Simulation summary

compound & symmetry & experimental value & functional & result \\
\hline
orthorhombic SrCd$_{3}$O$_{4}$ & Imm2 & - & r2SCAN meta-GGA & ρ 6.18 g/cm³; energy relative to the most stable decomposition products 81 meV per atom; E$_{coh}$ per atom 3.66 eV/atom \\
IrGe & Pnma & - & r2SCAN+rVV10 & ρ 14.23 g/cm³; energy relative to the most stable decomposition products -16 meV per atom; E$_{coh}$ per atom 6.16 eV/atom; D(E$_{F}$) 0.51 per eV per atom \\
monoclinic La$_{4}$Sb$_{3}$S & P2/c & - & r2SCAN+rVV10 & ρ 6.10 g/cm³; energy relative to the most stable decomposition products 29 meV per atom; E$_{coh}$ per atom 5.27 eV/atom; D(E$_{F}$) 0.30 per eV per atom \\
orthorhombic YSI & Pmmn & YSI (hexagonal): density = 4.03 g/cm³ (X-ray density) & rev-vdW-DF2 & ρ 4.06 g/cm³; energy relative to the most stable decomposition products 1 meV per atom \\
tsumoite (BiTe) & - & density = 8.23 g/cm³ (tsumoite, calculated from X-ray cell) & r2SCAN+rVV10 & ρ 8.00 g/cm³; energy relative to the most stable decomposition products 3 meV per atom; E$_{coh}$ per atom 2.75 eV/atom; D(E$_{F}$) 0.02 per eV per atom \\
orthorhombic Sc$_{3}$MgC$_{4}$ & Immm & - & r2SCAN meta-GGA & ρ 3.54 g/cm³; energy relative to the most stable decomposition products 32 meV per atom; D(E$_{F}$) 0.24 per eV per atom \\
LiMgPtSn & F-43m & - & r2SCAN+rVV10 & ρ 8.67 g/cm³; energy relative to the most stable decomposition products -47 meV per atom; E$_{coh}$ per atom 3.96 eV/atom; D(E$_{F}$) 0.26 per eV per atom \\
hexagonal TaMnSi & P$\bar{6}$2m & - & r2SCAN meta-GGA & ρ 10.40 g/cm³; energy relative to the most stable decomposition products 24 meV per atom; E$_{coh}$ per atom 5.84 eV/atom; D(E$_{F}$) 0.50 per eV per atom \\